Computed values

Q: What does GGA-PBEsol give for Sc6Te3S2 (C2) (remark: doubtful: the cell and its end members may not have kept one structure)?
A: The mixing energy relative to Sc6S5 and Sc6Te5 in the C2/m structure is 26.45 meV atom⁻¹.